Formula; Symmetry; System; Method; Result
Ti2Mo2CN; Imm2, no. 44; (010) facet, 6.3-Å-thick slab; PBEsol; density of states within about 0.2 eV of the Fermi level 0.953 states/eV per atom
Co2InSn2Pb; Cmmm, no. 65; -; SevenNet-l3i5 (machine-learned potential); "shear modulus (Hill average) 20.35 GPa; Young's modulus (Hill average) 56.63 GPa; highest zone-centre vibration of the computed cell 189.4 cm⁻¹; energy of mixing from CoInSn and CoSnPb in the P4/mbm structure 19.75 meV/atom; Poisson's ratio (Hill average) 0.392; longitudinal speed of sound in a polycrystal 3.446 km/s"